Computed values

crystal  symmetry  system  method  remark  result
monoclinic ordered MnAl₁.₅Ga₁.₅  P2/m, monoclinic  -  DFT-r2SCAN  -  computed band gap 0.00 eV
hexagonal RbFeI₃  P6₃/mmc, hexagonal  up-down-up-down spin configuration  HSE12s  -  largest spin moment on one atom 3.638 μB
monoclinic KMgCuS₂  P2/c, monoclinic  -  DFT-r2SCAN  doubtful: it includes the strain energy of another functional's geometry  formation energy -1.19 eV/atom
monoclinic LaRuSnSi  P2₁/m, monoclinic  lattice fixed to that of LaRuGeSi  PBEsol+DMFT  -  computed band gap 0.00 eV
tetragonal ZrAl₂  I4₁/amd, tetragonal  -  PET-OMat-S (machine-learned potential)  -  shear modulus (Hill average) 72.93 GPa; Young's modulus (Hill average) 176.3 GPa; elastic constant C11 174.8 GPa; elastic constant C12 70.21 GPa; elastic constant C13 58.19 GPa; elastic constant C33 185.9 GPa
tetragonal Rb₂MgMnF₆  P4/mmm, tetragonal  -  PBEsol+DMFT  not the ground state  largest lasting moment of a d shell in the paramagnet 4.918 μB; largest instantaneous moment of a d shell 4.926 μB
EuPt  P63/mmc  -  HISS  -  magnetic moment 3.55 μB/atom
C2HCl5  P21/c  -  rVV10  -  computed band gap 4.36 eV
monoclinic RbKTe₅  Cm, monoclinic  -  N12  -  lowest optical phonon at the zone centre (negative if imaginary) 40.44 cm⁻¹
trigonal RaSb₂O₆  P3̄1m, trigonal  -  LAK  -  electron effective mass 0.37 m_e
cubic BaZrF₆  Fm3̄m, cubic  (110) plane strained biaxially by -2.25%  TASK  -  computed smallest direct gap 8.889 eV
tetragonal Mg₂ZrRu₄Ge  P4/mmm, tetragonal  -  DFT-PBEsol  -  formation energy -0.21 eV/atom